clean (001)-oriented monoclinic HfO2 surface, surface Hf atom (bonded to 5 O, and to O of the adsorbate; 0.8 Å below the adsorbate-free surface's top heavy atom) beside adsorbed atomic O, coverage 0.95 per nm²; r²SCAN ΔSCF on r²SCAN+rVV10 geometries (remark: its lab check passed, but had no case like this; the surface is metastable, as it has a lower form; less sure for a transition metal in a compound); Hf 4f7/2 CLS relative to the substrate component 0.12 eV; Hf 4f7/2 core-level shift excluding final-state screening, relative to the same line of the substrate -0.02 eV; Hf 4f7/2 final-state shift vs. the substrate line 0.14 eV
gaseous FeF2, name: iron difluoride; G0W0@ωB97X-D3(BJ)//ωB97X-D3(BJ) (remark: not checked against measurements); E_B of occupied level 13 (numbered from the HOMO, degenerate levels grouped) 35.9 eV
otherwise H-terminated Si(110), those unreacted Si-H bonds that were held in place (7 per cell) around the step SiHCl3(g) → SiHCl2* + Cl* (at two bonded surface atoms (bare Ge and bare Ge)), 1.3 nm² cell; finite-field PBEsol (remark: not checked against measurements; each bond is taken as a local mode); total stretching-mode intensity I_IR before the reaction step (surface-normal field) 53 km/mol
(0001) surface of β-Si3N4 bearing 6.0 NH2 and 6.0 NH per square nanometer, band of the scissor of NH2 bonded to Si (mixed with the scissor of NH2 bonded to Hf; one mode per cell) at the reacting site before the step N-Hf(NH2)(NMe2)2* + NH3 → N-Hf(NH2)2(NMe2)* + HNMe2 (earlier: Hf(NMe2)4 binds at N-H and loses NMe2 as HNMe2, then NH3 replaces the grafted group's NMe2 with NH2, releasing HNMe2), 1.5 nm² cell; DFT-PBEsol (remark: not checked against measurements; rough, from few k-points); IR intensity per cell summed over both in-plane directions 1.3 km/mol
2H-WSe2 (P63/mmc), O on Se's site next to a vacancy of Se, 2H polytype, at the measured lattice, charge -1, Cs but nearly C3v symmetry, local vibrational mode: the highest of 3; DFT (r2SCAN); harmonic wavenumber shift Δν on substituting ¹⁸O for ¹⁶O at the defect's oxygen site -29.9 cm⁻¹
zincblende silicon carbide, Rh atom occupying a Si lattice site (RhSi), 3C polytype, charge -1, spin 1, about Cs symmetry, nucleus: C with 4 Si at 1.88 to 1.90 Å, 4.76 Å from the atom with the most spin, mean of 4 alike, the higher in isotropic coupling's size of 2 such; r²SCAN on HSE06 geometries (remark: the ground state is unsure; in a test radical the isotropic part was over 25% off the all-electron value); isotropic ¹³C hyperfine coupling constant 7.76 MHz; ¹³C anisotropic hyperfine parameter b (A∥ = a + 2b) 0.42 MHz
silicon-rich hydrogenated amorphous silicon nitride (SiN:H) with 13% H (modelled as Si52N56H16), reaction Si-N + HCl → Si-Cl + H-N of one molecule with one Si-N bond, at one 1.71 Å bond picked as typical, with the attacked Si bonded to 4 N, and the leaving N to 3 Si at angles of 105° and 117° to the bond; PBE0-D3(BJ) on r²SCAN+rVV10 geometries (remark: the same calculation in r2SCAN+rVV10 missed its lab check on reaction energies; the glass is a bond-switching model; the attacked bond doesn't fully break); overall reaction energy from the free gas molecule and guest-free glass to the product (negative if downhill) 0.76 eV
wurtzite ZnS containing 41.7 at.% calcium relative to total cations, stress-free, one quasi-random Zn28Ca20S48 cell, single domain; DFT (LDA) (remark: not checked against measurements); piezoelectric stress constant e33 1.25 C m⁻²; piezoelectric stress constant e31 -0.29 C m⁻²; piezoelectric stress constant e15 -0.11 C m⁻²; e31,f -1.15 C m⁻²
the gas-phase reaction Cu(dmae) → Cu + dmae, dmae: 2-dimethylaminoethoxo; a collision-limit estimate on CCSD(T)//PBE0-D3(BJ) (remark: not checked against measurements; the program warned about an electronic state); upper limit of log10 k∞ (k∞ in s⁻¹) at 200 °C -20.5; upper limit of log10 k∞ (k∞ in s⁻¹) at 300 °C -13.9; upper limit of log10 k∞ (k∞ in s⁻¹) at 400 °C -9.3
indium-doped, cation-deficient Zn0.67Mg0.33O, hexagonal BN-like polymorph with planarity enforced, 4.17% dopant and 2.08% compensating vacancies on cation sites, stress-free, one quasi-random Zn29Mg16In2O48 cell; r²SCAN+rVV10; effective coordination number of Zn 4.6; mean bond distance of Zn to its bonded neighbours 2.036 Å; effective coordination number of Mg 4.7; mean bond distance of Mg to its bonded neighbours 2.027 Å; effective coordination number of In 4.8; mean bond distance of In to its bonded neighbours 2.108 Å
Ga7AlAs8 (F-43m), Ba on Ga's site, an ordered alloy, on the 24g site with 4 As neighbours at a mean 2.46 Å, with the pure elements as reservoirs; hybrid DFT (HSE06) (remark: not converged with the cell's size; not checked against measurements); defect formation energy at the valence band maximum (q = +1) 1.34 eV
an interstitial O2 molecule in amorphous In-Ga-Zn oxide (In:Ga:Zn = 4:2:3), at a site beside a void where it rests at charge 0 as a triplet O2 molecule, with O bonded to Zn at 2.32 Å, Zn at 2.37 Å, and O bonded to Zn at 2.23 Å, Fermi level at the conduction band minimum, against O2 gas; HSE06 (relaxed in HSE06) (remark: a learned potential made the glass; not checked against measurements, and a related check on crystals missed; without dispersion; one site in one model); formation energy in charge state -2 0.40 eV